Task: estimate the r2SCAN meta-GGA result for Al3Ag2Ni (P3m1, #156) (on the lattice of NiAg2In3).
Answer: density of states within about 0.2 eV of the Fermi energy 0.407 states/eV per atom

Q: What does r2SCAN meta-GGA give for V2Ir (I4/mmm)?
A: The bulk modulus B0 is 262 GPa.

Task: estimate the TM result for Al2Co2RhRuTi2 (P-4m2, #115).
Answer: density of states within about 0.2 eV of the Fermi energy 0.321 states/eV per atom, spin polarization P close to the Fermi level 87.05 % and largest on-site spin moment 0.722 μ_B

Q: What does r2SCAN meta-GGA give for MgGe2 (R-3m, #166)?
A: The density of states within about 0.2 eV of the Fermi energy is 0.235 states/eV per atom, the Fermi velocity averaged over the Fermi surface is 7.544 10⁵ m/s, the Hill shear modulus is 32.36 GPa, the Young's modulus (Voigt–Reuss–Hill average) is 82.32 GPa, the elastic tensor component C11 is 116.7 GPa and the elastic tensor component C12 is 31.16 GPa.

Q: What does WC give for AlPu (P4/mmm, #123)?
A: The density of states within about 0.4 eV of the Fermi energy is 1.996 states/eV per atom, the spin polarization P close to the Fermi level is 60.63 % and the largest on-site spin moment is 4.836 μ_B.

Task: estimate the r2SCAN meta-GGA result for Co2ZrEr (Fm-3m, #225) (+1.5% biaxial strain in the (110) plane).
Answer: magnetization M 1.06 Bohr magnetons per atom

Q: What does DFT (PBEsol) give for Ba2MnIn2O6 (R-3m)?
A: The magnetization M is 0.27 Bohr magnetons per atom.

Task: estimate the r2SCAN meta-GGA result for CoRu3MoTi3 (P4mm, #99).
Answer: volume per atom 14.2 Å³/atom

Q: What does MACE-MPA-0 (machine-learned potential) give for GdNiSn4Ge2 (R-3m)?
A: The volume per atom is 24.0 Å³/atom.

Task: estimate the MACE-MPA-0 (machine-learned potential) result for Ge4Sn2S3Se3 (Cm, #8) (remark: doubtful: it relaxed to a cell whose proportions differ from the given one's by over 8%).
Answer: min. optical phonon freq. at Γ (imag. as negative) 49.90 cm⁻¹

Task: estimate the DFT (PBEsol) result for CuSmO3 (Pm-3m, #221).
Answer: a-axis lattice constant 3.770 Å, mass per unit volume 8.117 g/cm³ and average distance from each atom to its closest neighbor 2.041 Å

Task: estimate the rMS-RPBEl result for Ru6Ge2Si (P-62m, #189).
Answer: volume per atom 13.5 Å³/atom